crystal & system & theory & remark & result \\
\hline
(Na, In)-codoped ZnO in the rocksalt structure (8.33% and 8.33% of cation sites, respectively) & zero stress, one Zn$_{40}$Na$_4$In$_4$O$_{48}$ special quasirandom structure (SQS) & r2SCAN+rVV10 & the same calculation in HSE06 missed its lab check & theoretical electronic band gap (counting any defect levels) 1.5 eV \\
amorphous oxide with a metal composition of In:Ga:Zn = 1:4:1 & Ga atom (bonded to 5 O; 3.32 Å from the defect) at an O vacancy (charge +2; the missing O was bonded to 1 In, 2 Ga and 1 Zn; nearest metals In at 2.4 Å, Ga at 2.5 Å, Zn at 2.7 Å, Ga at 2.8 Å and Zn at 3.2 Å) & LAK on r2SCAN geometries & such values missed their lab check; a learned potential made the glass; includes a lasting rearrangement of the glass & ⁷¹Ga QCC (C_Q) -13.2 MHz \\